Calculated properties

c-silicon, pair made of a substitutional Ge impurity and a substitutional Zn impurity, charge +1, spin 3/2, about C3v symmetry, nucleus: Ge with 3 Si at 2.39 Å and 1 Zn at 2.49 Å, part of the defect, 2.49 Å from the atom with the most spin | r2SCAN on HSE06 geometries (remark: the ground state is unsure; probably depends on the cell's size; sensitive to the k-mesh; the isotropic part lacks core polarization) | isotropic ⁷³Ge hyperfine constant: -6.79 MHz | anisotropic ⁷³Ge hyperfine coupling constant b (A∥ = a + 2b): -3.95 MHz
gas-phase dissociative ionization e⁻ + MoF5(SMe) → MoF4(SMe) + F⁺ + 2 e⁻ | PBE0-D3(BJ)//ωB97X-D3(BJ) (remark: not checked against measurements) | thermochemical threshold at 0 K: 20.42 eV
elementary step C2H6* + * → C2H5* + H* on tetragonal WSi2(112) with Si termination | r2SCAN+rVV10//rev-vdW-DF2 (remark: the same calculation in rev-vdW-DF2 missed its lab check) | activation energy (E_a) relative to the adsorbed reactant state: 1.27 eV | E_TS − E(gas-phase reactant): 1.03 eV
Zn_Ru at the Σ3 (112)[1-10] STGB in CsCl-type RuAl, one solute atom per 0.87 nm² | GGA-PBEsol (remark: not checked against measurements) | solute segregation energy to the energetically preferred site from a substitutional site in bulk RuAl (negative if bound): -0.37 eV
amorphous In-Ga-O with In:Ga = 3:1, O atom (neighbours In at 2.11 Å (which has 5 O), In at 2.11 Å (6 O), In at 2.22 Å (6 O)), defect-free, quenched sample 4, 1 eV broadening, energy scale calibrated to ZnO's measured peak | r2SCAN with half a core hole (remark: not checked against measurements; a learned potential made the glass) | peak absorption cross section at the oxygen K edge (1st peak out of 2): 1.31 Mb | O K-edge XAS intensity at the top of peak 2 of 2 (as a cross section): 0.90 Mb
amorphous InGaZnO4 (cooled at 270 K/ps), O atom (bonded to 1 In and 2 Ga; 3.17 Å from the defect) at an O vacancy (charge +2; the missing O was bonded to 1 In, 1 Ga and 2 Zn; nearest metals In at 2.2 Å, Ga at 2.4 Å, Zn at 2.4 Å, Zn at 2.5 Å and In at 3.6 Å) | HSE06 on r2SCAN geometries (remark: such values missed their lab check; a learned potential made the glass) | nuclear quadrupole coupling constant C_Q of ¹⁷O: 6.18 MHz
interstitial O in amorphous In-Zn oxide (In:Zn = 1:5), at a site where it rests at charge 0 as a peroxide ion, with O bonded to Zn at 2.05 Å, In at 2.39 Å, and O bonded to Zn at 2.03 Å, Zn at 2.22 Å | HSE06 hybrid DFT (remark: a learned potential made the glass; not checked against measurements, and a related check on crystals missed; a single hole may be bound too weakly; one site in one model) | (0/-1) acceptor level below the conduction band: -0.13 eV | (-1/-2) double acceptor level below the conduction band: 0.93 eV | (0/-1) acceptor level above the valence band: 2.04 eV | (-1/-2) double acceptor level above the valence band: 0.98 eV
pristine Co(0001), reaction Ru(tmm)(CO)3 → Ru(tmm)(CO)2* + CO* (Ru(tmm)(CO)3 = tricarbonyl(trimethylenemethane)ruthenium) at a full inhibitor layer of ethanol (bound by EtOH → C2H5O* + ½ H2; 5.4 per nm²), less one molecule per cell,, 1.47 nm² cell | optB88-vdW//r2SCAN+rVV10 (remark: not checked against measurements; the reference layer relaxed to a lower form) | energy of the adsorbed products relative to the separated reactants: -0.29 eV
gaseous MoF2(NH2), name: amidodifluoromolybdenum | ωB97M-V//ωB97X-D3(BJ) | spin multiplicity of the ground state: 4
tungsten [Im-3m], B interstitial, most stable site, B next to 6 W | r2SCAN meta-GGA | shortest B-W interatomic distance: 1.97 Å | distance from B to the nearest ideal W lattice site: 1.59 Å
amorphous Si3N4 with 4.3×10¹⁴ cm⁻² NH2 and 4.3×10¹⁴ cm⁻² NH, reaction [C4H7O2]* + HfCl4 → Cl* + [C4H7O2]HfCl3 at a full inhibitor layer of butanoic acid (bound by nPrCOOH + NH2* → C4H7O2* + NH3; 4.3 per nm²), 1.16 nm² cell | ωB97M-V//r2SCAN+rVV10 (remark: not checked against measurements; its edge-sharing tetrahedra may be unusually reactive; one patch of a glass that a learned potential made; the separated products may be too high; the slab has a lower form) | overall energy change of reaction from isolated reactants to isolated products: 0.30 eV
NiSi(111) slab with one S atom substituted at the Ni site 0.5 Å below its Ni/Si-terminated surface, axes b < a < c, S relaxes off the site | RPBE on rescaled rev-vdW-DF2 geometries (remark: the same calculation in rev-vdW-DF2 missed its lab check on pure metals; metastable, as the impurity lies lower away from the site) | substitutional formation energy (S from H2S(g) − H2(g), Ni to ferromagnetic solid Ni): 0.51 eV | E_seg (vs. equivalent site 4.0 Å deep, negative when this site is preferred): -2.85 eV
rutile tin dioxide, La-on-Sn substitution | DD-RSH-CAM (remark: a lower state may be missing; the carriers may be the host's own; a charge may not be stable; a further charge may be stable; this method missed its lab check) | most positive thermodynamically stable charge state: 1 e
monoclinic HfO2 [P21/c], interstitial Ni, charge +1, spin 1/2, about Ci symmetry, nucleus: Hf with 7 O at 2.08 to 2.24 Å and 1 Ni at 2.48 Å, 2.48 Å from the atom with the most spin, mean of 2 alike | r2SCAN on HSE06 geometries (remark: hardly checked against measurements for such a metal; the isotropic part lacks core polarization) | isotropic hyperfine coupling constant of ¹⁷⁷Hf: -8.69 MHz | ¹⁷⁷Hf anisotropic hyperfine parameter b (A∥ = a + 2b): -0.65 MHz
SiClF2(ads) → SiF2(ads) + Cl(ads) on C54-TiSi2(131) (Si/Ti termination, a < b < c) | r2SCAN+rVV10//rev-vdW-DF2 (remark: not checked against measurements) | ΔE of reaction with adsorbates at infinite separation: -0.50 eV
m-ZrO2(-111) hydroxylated with 4.5 bridging OH nm⁻², reaction Mo(MeCp)(CO)2(NO) → Mo(MeCp)(CO)(NO)* + CO (Mo(MeCp)(CO)2(NO) = dicarbonyl(methylcyclopentadienyl)(nitrosyl)molybdenum), 1.33 nm² cell | rev-vdW-DF2//r2SCAN+rVV10 (remark: not checked against measurements) | energy of the adsorbed products relative to the separated reactants: -0.08 eV | overall energy change of reaction from isolated reactants to isolated products: 0.10 eV | product desorption energy: 0.18 eV
amorphous In-Ga-Zn oxide (In:Ga:Zn = 3:1:2), In atom (bonded to 6 O; 2.36 Å from the defect) at an O vacancy holding one H (charge -1; as H on metal; the missing O was bonded to 2 In, 1 Ga and 1 Zn; nearest metals Zn at 1.9 Å, Ga at 2.0 Å, In at 2.1 Å, In at 2.4 Å and Ga at 3.4 Å) | LAK on r2SCAN geometries (remark: such values missed their lab check, which had only other elements; a learned potential made the glass; it may ionize in a larger cell; metals trap two of the electrons, and in HSE06 such forms are almost never as stable as charge +1) | ¹¹⁵In nuclear quadrupole coupling constant (C_Q): 184 MHz
Si(001)-(2×1)-Cl surface, reaction Si2H6(g) + Cl* → SiH3* + SiH3Cl(g) (exchange with a surface group; the two bonds swap partners) at a surface Ge atom next to Ge, 2.36 nm² cell | HSE06-D3(BJ)//r2SCAN+rVV10 (remark: not checked against measurements; includes a rearrangement after desorption) | E_des of the gaseous product: -0.07 eV
the reaction Al(N(CH3)2)2* + TiF4* → Al(N(CH3)2)2F* + TiF3* on Al-terminated Al3Ti(110) | rev-vdW-DF2 (remark: this method missed its lab check) | E_a relative to separately adsorbed reactants: 0.55 eV
aqueous half-reaction [Ru(C2H3O2)(H2O)5]²⁺ + e⁻ ⇌ [Ru(C2H3O2)(H2O)5]⁺, ligand, in any protonation state: acetate | PBE0-D3(BJ)/SMD//B3LYP-D4 with no outer waters and a literature proton hydration energy (remark: the same calculation in ωB97M-V/SMD missed its lab check; the method's mean absolute error on like measurements is 0.38 V) | E° vs SHE: 0.27 V
the reaction (Cp)* → cyclo[CCHCHCHCH]* + H* on Si-terminated ZrSi2(021) (axes c < a < b) | rev-vdW-DF2 (remark: not checked against measurements) | ΔE of reaction with adsorbates at infinite separation: -0.56 eV
monoclinic ZrO2(010) slab contacted on both sides by TiN(001), model's 3 Zr atoms bonded to six O and one N in the monoclinic ZrO2(010) in a stack | PBEsol on r2SCAN geometries (remark: atoms' shifts narrowly missed their lab check; one small model of the interface; the stack has a lower, rebuilt form; the stack's own moments are left out; the shift's zero is unsure by a few tenths of an eV) | average initial-state Zr 3d BE shift vs. the mean BE in m-ZrO2(010) at 3–5.5 Å from the metal: -0.12 eV | min ΔE_init(Zr 3d) relative to the mean binding energy 3–5.5 Å from the metal in monoclinic ZrO2(010): -0.15 eV | initial-state shift of the zirconium 3d binding energy (highest value, relative to the mean in monoclinic ZrO2(010) at 3–5.5 Å from the metal): -0.09 eV
gaseous TaCl4I | PBE0-D3(BJ) | shortest Ta-Cl bond length (center to ligand): 2.265 Å | longest Ta–Cl distance from central atom to ligand: 2.311 Å | Ta-I bond length (central atom to ligand): 2.639 Å | IAO charge on the central Ta: 1.19 e | QTAIM charge on the central Ta: 2.47 e
Si30B8O72 model of borosilicate glass with four B for every 15 Si, reaction Si-O + HF → Si-F + H-O of one molecule with one Si-O bond, at one 1.63 Å bond picked as typical, with the attacked Si bonded to 4 O, and the leaving O to 2 Si at an angle of 126° to the bond | rev-vdW-DF2 on r2SCAN+rVV10 geometries (remark: barely checked against measurements; the glass is a bond-switching model; probably about 0.2 eV too low, to judge by coupled cluster on molecules; the highest of 2 saddles) | transition-state energy relative to the gas-phase molecule and pristine glass: 1.03 eV | transition-state energy above the molecule's lowest state beside the bond: 1.32 eV